First-principles data

ZrNbSi2Bi2 [P4mm, tetragonal]
functional: r²SCAN
cell volume per atom: 20.6 Å³/atom

ZrMn3Pd12 [P4/mmm, tetragonal]
functional: SevenNet-0 (machine-learned potential)
softest optical mode frequency at q = 0 (negative if unstable): 47.98 cm⁻¹

Co3Cu2 [R-3m, rhombohedral]
functional: MACE-MPA-0 (machine-learned potential)
elastic tensor component C44: 59.32 GPa
polycrystalline Poisson's ratio ν (Hill average): 0.307
longitudinal wave speed cL in a polycrystal: 5.393 km s⁻¹
transverse sound velocity vt of the polycrystalline aggregate: 2.848 km s⁻¹
Debye temperature (elastic): 422.9 K

Sn2TiTe2Se4 [C2/m, monoclinic], -1% biaxial strain in the (001) plane
functional: SG4
calculated energy gap: 0.00 eV

SnPtS4 [Imma]
functional: PET-OMat-S (machine-learned potential)
cell volume per atom: 23.0 Å³/atom

ordered VNbS2.5Se1.5 [Pm, monoclinic], spins alternating (001) planes
functional: HSE06+D3(BJ)
calculated energy gap: 0.00 eV

wolframite InTaO4 [P2/c]
functional: r²SCAN
me*: 1.05 m₀

ZrTi6Sn4 [R-3m], +2% biaxial strain in the (0001) plane, other dimensions held
functional: PET-MAD-S 1.6 (machine-learned potential)
elastic strain energy: 11.66 meV atom⁻¹
half-trace of the in-plane stress tensor (compression negative): 4.617 GPa

ZrTiO4 [I41md], at 6 GPa
functional: LDA+U
me*: 1.01 m₀

LaLuV2O8 [I-4m2, tetragonal], -1.6% biaxial strain in the (100) plane
functional: r²SCAN
me*: 1.21 m₀

MgCd6S7 [R3m, rhombohedral]
functional: PET-OMAD-S (machine-learned potential)
cell volume per atom: 24.4 Å³/atom

CdPbAs2 [Amm2, orthorhombic]
functional: r²SCAN
near-Fermi-level density of states (DOS, window half-width ≈ 0.4 eV): 0.234 states/eV per atom

SrNiO3 [P6_3mc, hexagonal]
functional: MS2
remark: doubtful: it includes the strain energy of another functional's geometry
formation enthalpy: -1.97 eV atom⁻¹

Mg2Pb2ZnSe5 [Imm2, orthorhombic]
functional: PET-MAD-S 1.6 (machine-learned potential)
remark: without LO-TO splitting
highest phonon wavenumber at q = 0 (without LO–TO splitting): 318 cm⁻¹

Sc4CuSeS2 [P2/m, monoclinic]
functional: r²SCAN
crystal density: 4.293 g cm⁻³
average nearest-neighbor distance ⟨dNN⟩: 2.623 Å
lattice parameter a: 6.500 Å
b: 3.680 Å
lattice parameter c: 6.585 Å
β (conventional cell): 108.4 deg

ordered LuMo0.5W0.5N3 [R3, rhombohedral]
functional: r²SCAN
cell volume per atom: 12.2 Å³/atom